Calculated properties

crystal	symmetry	functional	magnitude of the longitudinal piezoelectric coefficient d33 along c [pC/N]
orthorhombic InHS2	Pmn2_1, #31	r2SCAN, for one domain at 0 K	17.0